Simulation summary

r2SCAN+rVV10 gives MgSc₂Te₄ [Fd-3m, cubic] a calculated E_g (direct) of 0.74 eV.
HSE predicts that Ga₅La₃O₁₄Si [P3, trigonal] has a calculated E_g (direct) of 5.54 eV.
HSE predicts that AsInTe₃ [P2₁/m, monoclinic] has a calculated E_g (direct) of 0.43 eV, a calculated E_g^SOC of 0.12 eV, a theoretical density of 6.11 g/cc and a ΔE vs. competing phases of 51 meV/atom.
HSE gives LaY3Sc4O12 [Pm] a calculated E_g (direct) of 6.14 eV and a calculated E_g^SOC of 6.14 eV.
HSE predicts that NdRbTe₂ [R-3m, rhombohedral] (remark: 4f levels left out) has a calculated E_g (direct) of 2.69 eV and a calculated E_g^SOC of 1.61 eV.
HSE gives Gd2Mo3O12 [P-421m] a calculated E_g (direct) of 5.10 eV.
r2SCANh predicts that Lu6In5CrO18 [Cm] has a calculated E_g (direct) of 2.21 eV, a theoretical density of 8.24 g/cc and a ΔE vs. competing phases of 59 meV/atom.
r²SCAN predicts that Ca₂O₆PtRh [C2/m, monoclinic] has a calculated E_g (direct) of 0.23 eV.
HSE gives beta-Ge₃N₄ [P6₃/m, hexagonal] a calculated E_g (direct) of 3.62 eV and a calculated E_g^SOC of 3.62 eV.
HSE predicts that wolframite-type InO₄V has a calculated E_g (direct) of 3.13 eV, a theoretical density of 5.83 g/cc and a ΔE vs. competing phases of 104 meV/atom. As measured, InO4V (phase not stated) has a density of 4.61 g/cm³ (crystalline phase).
HSE gives CsO₂Pr [P6₃/mmc, hexagonal] (remark: 4f levels left out) a calculated E_g (direct) of 4.28 eV and a calculated E_g^SOC of 4.20 eV.
HSE06+D3 predicts that ScSrTe₄Y [Pnma, orthorhombic] has a calculated E_g (direct) of 1.05 eV, a calculated E_g^SOC of 0.85 eV, a theoretical density of 5.65 g/cc and a ΔE vs. competing phases of 6 meV/atom.